Simulation summary

crystal	symmetry	system	method	remark	work function [eV]
MnAl5	P-62m	(10-10) surface plane, 16.2 Å thick layer	LDA	-	3.9
V4In2CN	P-3m1	(10-10) surface plane, 5.2 Å thick layer	PBEsol	-	3.8
FeB2	-	(10-10) thin film, ca. 10 Å thick, outermost iron exchanged for ruthenium	LDA	-	5.1
CoMoP2	P63/mmc	(10-10) surface plane, 14.2 Å thick layer	WC	-	5.0
ZrTi2Ni9	R-3m	(0001) surface plane, 18.7 Å thick layer	PBEsol	-	5.0
ZrRhCuIn	-	(110) thin film, thickness: approx. 9 Å	HSE06	-	4.0
ZnIn8	-	(100) thin film, approximately 10 Å thick, {110} in cubic notation	r2SCAN	-	3.9
La3Ga2Ge4	-	(001) film, about 8 Å thick (on the ordered crystal's own axes), with In for the outermost Ga	HSE06	-	4.2
La3P2S	P-3m1	(11-20) surface plane, 10.5 Å thick layer	HSE06	-	2.7
CaTiIr2Ge	I-4m2	(100) surface plane, 8.1 Å thick layer	HSE06	-	3.6
Ba2Mg6In	C2/m	(100) surface, 10.6 Å film	optB88-vdW	-	2.8
FeAl6Si2	P-62m	(10-10) surface, 11.5 Å film	BEEF-vdW	-	4.1
La2NiAl4Ge2	I4/mmm	(100) surface plane, 8.5 Å thick layer	HISS+SOC	-	3.6
Mg3Y4Bi	R-3m	(11-20) surface plane, 5.3 Å thick layer	r2SCAN	-	3.5
Mg3PdCu	Cmcm	(100) surface plane, 4.5 Å thick layer	r2SCAN	doubtful	3.6
Al5S8	F-43m	(001) surface plane, 9.8 Å thick layer	r2SCAN+D3(BJ)-ATM	-	6.3
Ta2ReS5Se	Cm	two-dimensional (2D) nanosheet, 1-layer-thick film	r2SCAN+D3(BJ)	doubtful	6.1
SrCuO2	-	(100) thin film, ca. 9 Å thick, outermost copper exchanged for cobalt	r2SCAN	doubtful: the cells may be in different spin or electronic states, so their differences needn't come from the stated change	2.8
Sc5NiAg4	-	(110) thin film, around 9 Å in thickness, indices relative to the ordered structure's axes	rev-vdW-DF2	-	3.7
MnSi2	-	(001) thin film, thickness: approx. 15 Å	HSEsol	doubtful	4.7
LaTi2Ga4	I4/mmm	(100) surface plane, 3.4 Å thick layer	HISS	-	4.5
Hf2PdAu3	P4mm	(110) surface plane, 9.9 Å thick layer	HSE06	-	4.6
MgZrRhIn	F-43m	(110) surface plane, 4.6 Å thick layer	MS-B86bl	-	3.7
SnSeTe	Pnma	(110) surface plane, 7.8 Å thick layer	PBEsol+D3	-	4.6
SrZn2Ge2	P4/nmm	(100) surface, 8.7 Å film	HSE12s	-	3.8
CuAl4	I4/mmm	(110) surface plane, 6.0 Å thick layer	PBEsol	-	4.5
ScAu8Ag2	-	(100) thin film, around 14 Å in thickness, indices relative to the ordered structure's axes	HSE06	-	4.2
Sr3Au2Ga4	C2/m	(110) surface, 8.3 Å film	r2SCAN+SOC	-	2.9
MgAu2Sn	Fm-3m	(110) surface plane, 9.5 Å thick layer	MVS	-	4.3
Ir4RhAl5	P4/mmm	(110) surface plane, 8.5 Å thick layer	LDA	-	5.2
Pd2Se3	R-3c	(0001) surface plane, 10.9 Å thick layer	OFR2	-	5.2
ZrCoSi	P21/m	(010) surface plane, 7.5 Å thick layer	SG4	-	4.1